Simulation summary

initially bare cubic TaN(100), then modified (added F: 7.8 per nm²), recoil ejection of F from the surface, topmost F, bonded to 1 surface Ta atom, initial velocity along the outward normal, 0.77 nm² supercell, T = 0 K by r²SCAN+rVV10 on r²SCAN geometries (remark: not checked against measurements; r2SCAN probably overstates the slab's magnetism) -> frozen-atom removal energy (to take neutral F far away with every atom frozen) 6.10 eV
GaN(0001), with OH on three in four of the top Ga atoms and H2O on the rest, recoil ejection of N from the surface, kick along the outward normal to the N atom, which has 4 N-Ga bonds to the surface and lies 2.95 Å below the highest atom, 1.05 nm² cell at 0 K by DFT-r2SCAN (remark: not checked against measurements) -> frozen-atom removal energy (to take neutral N far away with every atom frozen) 8.96 eV
Si(100)-(2×1):OH,H (one OH and one H per dimer, same-side OH ordering along the row), recoil ejection of SiH from the surface, SiH recoiling as a unit along the outward normal, bound to the surface by 3 Si–Si bonds, its Si initially 2.04 Å below the uppermost atom, 1.18 nm² supercell at 0 K by HSE06 on r²SCAN geometries (remark: the same calculation in r2SCAN missed its lab check on differences between elements' cohesive energies) -> frozen-atom removal energy (to take neutral SiH far away with every atom frozen) 7.05 eV
reconstructed m-HfO<sub>2</sub>(001) (initially bare) with 5.7 per nm² of O→2 Cl substitutions, recoil ejection of HfCl4 from the surface, HfCl<sub>4</sub> incl. shared ligands, outward surface-normal kick, 1 Hf-O, 2 Cl-Hf surface bonds, Hf 1.98 Å below the top atom, 1.06 nm² cell, 0 K by RPBE on r²SCAN geometries (remark: not checked against measurements) -> frozen-atom removal energy (to take neutral HfCl4 far away with every atom frozen) 2.40 eV
Si–H-terminated 4H-SiC(0001) (one H on each outermost Si), recoil ejection of SiH from the surface, SiH with 3 Si-C bonds to the surface given a translational kick straight out along the normal, its Si starting 1.49 Å under the highest atom, in a 0.98 nm² cell at 0 K by PBEsol on r²SCAN geometries (remark: not checked against measurements) -> frozen-atom removal energy (to take neutral SiH far away with every atom frozen) 10.71 eV
initially bare Al(111), then modified (added O: 1.2 per nm²), recoil ejection of AlO from the surface, kick along the outward normal to the group AlO as a whole with ligands that it shared with its neighbours, which has 9 Al-Al and 2 O-Al bonds to the surface and whose Al lies 0.76 Å below the highest atom, 0.83 nm² cell at 0 K by PBEsol on r²SCAN geometries (remark: the same calculation in r2SCAN missed its lab check on differences between elements' cohesive energies) -> frozen-atom removal energy (to take neutral AlO far away with every atom frozen) 6.67 eV
Si<sub>0.5</sub>Ge<sub>0.5</sub>(100)-(2×1) with one H per dimer atom plus 0.8 additional O per nm², recoil ejection of SiH from the surface, kick along the outward normal to the group SiH as a whole, which has 1 Si-Si, 1 Si-Ge and 1 Si-O bonds to the surface and whose Si lies 1.38 Å below the highest atom, 1.22 nm² cell at 0 K by HSE06 on r²SCAN geometries (remark: not checked against measurements) -> frozen-atom removal energy (to take neutral SiH far away with every atom frozen) 8.44 eV
initially bare TiN(100), then modified (N replaced by 2 O: 5.6 per nm²), recoil ejection of TiO from the surface, kick along the outward normal to the group TiO as a whole with ligands that it shared with its neighbours, which has 3 Ti-N, 2 Ti-O and 1 O-Ti bonds to the surface and whose Ti lies 1.77 Å below the highest atom, 0.71 nm² cell at 0 K by DFT-r2SCAN (remark: not checked against measurements) -> frozen-atom removal energy (to take neutral TiO far away with every atom frozen) 9.21 eV
HF-dosed clean amorphous InGaZnO<sub>4</sub>, 1.7 HF/nm², recoil ejection of F from the surface, primary knock-on atom F, 0.36 Å deeper than the outermost atom, 1 F–Ga bond to the slab, directed along the normal toward vacuum, 1.16 nm² cell, 0 K by PBEsol on r²SCAN geometries (remark: not checked against measurements; a learned potential made the glass) -> frozen-atom removal energy (to take neutral F far away with every atom frozen) 5.88 eV
NH<sub>2</sub>/NH-covered β-Si<sub>3</sub>N<sub>4</sub>(0001) (6.0/6.0 per nm²) after addition of HCl at 0.7 per nm², recoil ejection of Si(NH3) from the surface, Si(NH<sub>3</sub>) with 3 Si-N bonds to the surface given a translational kick straight out along the normal, its Si starting 2.70 Å under the highest atom, in a 1.50 nm² cell at 0 K by RPBE on r²SCAN geometries (remark: not checked against measurements) -> frozen-atom removal energy (to take neutral Si(NH3) far away with every atom frozen) 14.06 eV
O/W(110) (2×1), θ = 0.5 ML, threefold-hollow adsorption, recoil ejection of W from the surface, outward normal kick, W site with 10 W-W and 1 W-O bonds to the surface, 1.20 Å down from the uppermost atom, 1.13 nm² surface cell at 0 K by DFT-r2SCAN (remark: this method missed its lab check on differences between elements' cohesive energies; the free atom's calculated spin isn't the real one's) -> frozen-atom removal energy (to take neutral W far away with every atom frozen) 9.96 eV
pristine monoclinic WO<sub>3</sub>(001), recoil ejection of WO from the surface, WO with 5 W-O bonds to the surface given a translational kick straight out along the normal, its W starting 1.65 Å under the highest atom, in a 1.08 nm² cell at 0 K by DFT-r2SCAN (remark: not checked against measurements) -> frozen-atom removal energy (to take neutral WO far away with every atom frozen) 19.54 eV
initially bare MgO(100), then modified (O replaced by 2 F: 0.7 per nm²), recoil ejection of MgF from the surface, kick along the outward normal to the group MgF as a whole with ligands that it shared with its neighbours, which has 4 Mg-O, 1 Mg-F and 1 F-Mg bonds to the surface and whose Mg lies 1.41 Å below the highest atom, 1.41 nm² cell at 0 K by DFT-r2SCAN (remark: not checked against measurements) -> frozen-atom removal energy (to take neutral MgF far away with every atom frozen) 9.16 eV
OH-terminated a-SiO<sub>2</sub>, reconstructed, then dosed with HCl at 2.8 nm⁻², recoil ejection of Cl from the surface, kick along the outward normal to the Cl atom, which has no covalent bonds to the surface and lies 0.25 Å below the highest atom, 1.45 nm² cell at 0 K by HSE06 on r²SCAN geometries (remark: not checked against measurements; it's an ion on the surface but leaves neutral, so this includes moving an electron; a learned potential made the glass) -> frozen-atom removal energy (to take neutral Cl far away with every atom frozen) 5.66 eV
GaAs(100)-(2×2), ending in As-S pairs, recoil ejection of Ga from the surface, Ga launched straight out along the surface normal, 3×Ga-As + 1×Ga-S bonds, 1.50 Å under the highest atom, A = 1.28 nm², T = 0 K by r²SCAN+rVV10 on r²SCAN geometries (remark: not checked against measurements) -> frozen-atom removal energy (to take neutral Ga far away with every atom frozen) 6.70 eV
monolayer MoS<sub>2</sub> with O substituting for S at 8.6 per nm², recoil ejection of MoO from the surface, kick along the outward surface normal applied to MoO as a unit, bridging ligands included, 3 Mo-S, 2 Mo-O and 2 O-Mo surface bonds, Mo 1.63 Å beneath the topmost atom, 1.40 nm² supercell, T = 0 K by HSE06 on r²SCAN geometries (remark: not checked against measurements) -> frozen-atom removal energy (to take neutral MoO far away with every atom frozen) 14.37 eV